Calculated properties

| Formula | Space group | System | Functional | Result |
|---|---|---|---|---|
| InSY3 | Pnma | (111) surface | r2SCAN+rVV10 | surface formation energy 1.28 J/m² |
| Cl3Cu2NaSi2Sr4 | R-3m | - | r2SCAN+rVV10 | magnetization M 0.00 μ_B/atom |
| In4Mg3 | R-3 | (21-30) surface | r2SCAN+rVV10 | work function φ 3.84 eV |
| Ti3TaW2C6 | P63mc | - | r2SCAN | shear modulus of elasticity 227 GPa; modulus of elasticity 549 GPa |
| MgTa2O6 | Pbcn | - | NEVPT2 | Ni²⁺ ³T_2 absorption band energy 0.91 eV; E(³T_1(F)) of Ni²⁺ 1.58 eV; Ni²⁺ ³T_1(P) band position 3.21 eV |
| neodymium iron garnet (Fe5Nd3O12) | - | - | r2SCAN+U | compression modulus 160 GPa |
| BaC3Sr | P-1 | nitrogen dopant on a carbon site | derived from HSE06, and from a hydrogen-like model (on r2SCAN+rVV10's band mass), and from the study of a defect (r2SCAN+rVV10, against HSE06's band edges) | formation energy of the ionized donor at the CBM 0.46 eV |
| Os2RuTe6 | Pbca | (100) surface | r2SCAN+rVV10 | surface formation energy 1.26 J/m² |
| Ca3FeO4 | Cm | - | HSE06 | calculated band gap 3.16 eV |
| LiN32Ni15Th16 | I4/m | - | r2SCAN | crystallographic density Dx 10.24 g/cm^3; decomposition energy (negative if stable) 30 meV per atom; cohesive energy 6.07 eV/atom; total density of states (TDOS) at EF 0.34 per eV per atom |
| HNOSn | R3m | (11-20) surface | r2SCAN+rVV10 | surface formation energy 1.56 J/m² |
| Cl2Mg8S5Se2 | Immm | - | HSE06 | calculated band gap 3.53 eV |